First-principles data

RhV7 (Im-3m), Pt on the Rh site, substituted fraction x = 1/4 by HSEsol → density of states within about 0.4 eV of the Fermi energy 0.847 states/eV per atom
Sn2Si6C5Ge3 (Pm), neutral Ge antisite on the Sn site (next to 2 C), cell size N_atoms = 32 by GFN1-xTB (tight binding) → density of states within about 0.4 eV of the Fermi energy 0.132 states/eV per atom
Ta2CS2, ultrathin sheet by r2SCAN → density of states within about 0.4 eV of the Fermi energy 0.254 states/eV per atom
Nb2Ba3LiO9 (P-3m1), neutral Li antisite on the Nb site, cell size N_atoms = 30 by HSE06 → density of states within about 0.4 eV of the Fermi energy 0.568 states/eV per atom